{"compound": "TlHg3", "space_group": "Pm-3m", "method": "vdW-DF-C09", "average DOS within approximately ±0.2 eV of the Fermi level [states/eV per atom]": 0.239}
{"compound": "KInHf2O6", "space_group": "P4/mmm", "method": "DFT (PBEsol)", "formation energy [eV atom⁻¹]": -2.58}